Computed values

With r2SCAN, we obtain for an O vacancy with added H near the interface of SiO2 on Si(001) (model 2) (z = 0.8 Å into Si, with z = 0 at interface 1) (remark: one site in one model; the passivant doesn't stay bonded at the defect; includes a wider rearrangement of the stack; the same calculation in HSE06 missed its lab check) a thermodynamic transition level ε(+1/0) relative to the Si valence band maximum of 0.15 eV and a thermodynamic transition level ε(0/-1) relative to the Si valence band maximum of 0.66 eV.